{"formula": "Sb_ad on free-standing ML 2H-WSe2", "xc": "rev-vdW-DF2", "remark": "such values missed their lab check", "E(0/+) - E_VBM [eV]": 0.09, "donor ionization energy (0/+) [eV]": 1.51, "vacuum-aligned ε(+1/0) [eV]": -5.23, "acceptor ionization energy (−/0) [eV]": 1.45, "E_CBM - E(−/0) [eV]": 0.14, "vacuum-aligned ε(0/-1) [eV]": -3.86}
{"formula": "3C-SiC", "sg": "F-43m", "case": "Sr on C's site", "xc": "DFT-HSE06", "remark": "a charge may not be stable", "E(3+/4+) - E_VBM [eV]": 0.84, "E_CBM - E(3+/4+) [eV]": 1.39}
{"formula": "substitutional Sn on the Mo site next to S vacancy in freestanding 2H-MoS2 monolayer", "xc": "dielectric-dependent range-separated hybrid r2SCAN", "remark": "such values missed their lab check", "E(0/+) - E_VBM [eV]": 0.58, "donor ionization energy (0/+) [eV]": 2.18, "vacuum-aligned ε(+1/0) [eV]": -6.08, "acceptor ionization energy (−/0) [eV]": 1.47, "E_CBM - E(−/0) [eV]": 1.28, "vacuum-aligned ε(0/-1) [eV]": -5.19}
{"formula": "ferroelectric orthorhombic HfO2", "case": "Nb_Hf", "xc": "DD-RSH-CAM", "remark": "less sure for a partly filled d or f shell; an unsure finite-size correction; a charge may not be stable; the carriers may be the host's own; this method missed its lab check", "E(5−/4−) - E_VBM [eV]": 6.48, "E_CBM - E(5−/4−) [eV]": 0.63}